PBEsol gives a (100) superlattice of rutile TiO2 and SnO2 (1 and 1 cation planes in turn, stress-free, space group Cmm2) (remark: not checked against measurements) a lowest Γ-point optical phonon frequency (24-atom cell, no LO-TO splitting) of 52 cm^-1 and a frequency of the highest zone-center optical mode (24 atoms per cell, no LO/TO splitting) of 769 cm^-1.
PBEsol predicts that perovskite SrTiO3 with 1 La for Sr and 1 Al for Ti in 4 formula units (lowest arrangement found, (001) film clamped to the lattice of LaNiO3, space group P2) (remark: not checked against measurements; for one orientation of the dopants) has a lowest Γ-point optical phonon frequency (20-atom cell, no LO-TO splitting) of 65 cm^-1 and a frequency of the highest zone-center optical mode (20 atoms per cell, no LO/TO splitting) of 820 cm^-1.
PBEsol gives rutile TiO2 with 2 Ga for Ti and 2 Sb for Ti in 8 formula units (lowest arrangement found, stress-free, space group Cmmm) (remark: not checked against measurements) a lowest Γ-point optical phonon frequency (24-atom cell, no LO-TO splitting) of 92 cm^-1 and a frequency of the highest zone-center optical mode (24 atoms per cell, no LO/TO splitting) of 776 cm^-1.
PBEsol gives anatase TiO2 with 2 Ga for Ti and 1 W for Ti in 16 formula units (lowest arrangement found, stress-free, space group P-4m2) (remark: not checked against measurements) a lowest Γ-point optical phonon frequency (48-atom cell, no LO-TO splitting) of 64 cm^-1 and a frequency of the highest zone-center optical mode (48 atoms per cell, no LO/TO splitting) of 862 cm^-1.
PBEsol gives TiO₂ (anatase) (C2/m film in (101) orientation, strained -1% along both in-plane directions) (remark: not checked against measurements) a lowest Γ-point optical phonon frequency (24-atom cell, no LO-TO splitting) of 62 cm^-1 and a frequency of the highest zone-center optical mode (24 atoms per cell, no LO/TO splitting) of 818 cm^-1.
PBEsol gives the perovskite phase of NdLuO₃ (orthorhombic Pnma, zero stress) (remark: not checked against measurements) a lowest Γ-point optical phonon frequency (20-atom cell, no LO-TO splitting) of 69 cm^-1 and a frequency of the highest zone-center optical mode (20 atoms per cell, no LO/TO splitting) of 644 cm^-1.
PBEsol gives TiO₂ (anatase, 8 f.u.) with Sc on 2 of the Ti sites and F on 2 of the O sites (energetically most favorable arrangement found, stress-free cell (C2/m)) (remark: not checked against measurements) a lowest Γ-point optical phonon frequency (24-atom cell, no LO-TO splitting) of 55 cm^-1 and a frequency of the highest zone-center optical mode (24 atoms per cell, no LO/TO splitting) of 812 cm^-1.
PBEsol predicts that rutile-type TiO₂ with 1 Zr substituted for Ti per 8 formula units (epitaxial (001) film, +2% in-plane biaxial strain, P1 symmetry) (remark: not checked against measurements) has a lowest Γ-point optical phonon frequency (24-atom cell, no LO-TO splitting) of 43 cm^-1 and a frequency of the highest zone-center optical mode (24 atoms per cell, no LO/TO splitting) of 775 cm^-1.